CCSD(T) with measured sublimation enthalpies and rev-vdW-DF2's formation energy of the solid gives the reaction Ni(dmap)2(g) + Si2H6(g) → NiSi2(s) + 2 CH3N(CH3)CH2C(CH3)O(g) + 4 H2(g) (dmap: 1-dimethylamino-2-propoxide) a reaction enthalpy ΔH at T = 298 K of -0.32 eV.
DFT-PBEsol predicts that anti-NiAs-type BRh (r2SCAN structure) has a (ρ₀λ)_a, constant mean free path of 22.3 ×10⁻¹⁶ Ω m², a ρλ along the c axis at constant λ of 12.9 ×10⁻¹⁶ Ω m² and a ρ·λ (constant-MFP model, with ρ taken as 3/Tr σ) of 18.0 ×10⁻¹⁶ Ω m².
DD-RSH-CAM gives C-site Au in 4H-CSi (on the 2b site with 4 Si neighbours at a mean 1.88 Å) (remark: spin-orbit coupling matters here, and is left out; less sure for a partly filled d or f shell) a (0/-1) charge transition level above the VBM of 2.94 eV and a (0/-1) charge transition level below the CBM of 0.40 eV.
PW6B95-D3(BJ)//ωB97X-D3(BJ) gives the gas-phase protolysis WCl5 + N2H4 → W(NH2NH)Cl4 + HCl (remark: the same calculation in ωB97M-V missed its lab check on activation energies; a lower saddle may exist; a far lower saddle may exist; strong spin-orbit coupling is left out) a transition-state enthalpy at 298 K (relative to the separated reactants, doublet path, step 1 of 2) of -37.6 kJ/mol.